DFT results

crystal & symmetry & case & method & remark & result \\
\hline
Sr2MgZn & P4mm & - & rVV10 & doubtful: it relaxed to a cell whose proportions differ from the given one's by over 8% & ΔE_f -0.07 eV per atom \\
hcp Ru & - & +1% uniaxial strain parallel to [11̄00] & r²SCAN & without LO-TO splitting & ω_max(Γ) 259 1/cm \\